r²SCAN run on CaZnAsCl, Se substituting for Cl in a sheet, 1 in 8 (remark: doubtful) finished: work function Φ = 5.17 eV
r²SCAN run on indium gallium antimonide In2GaSb3 (P3m1), neutral In vacancy (site 3 of 4), 36-site supercell, all Δμ = 0 relative to the elemental phases (remark: doubtful) finished: E_f = 2.54 eV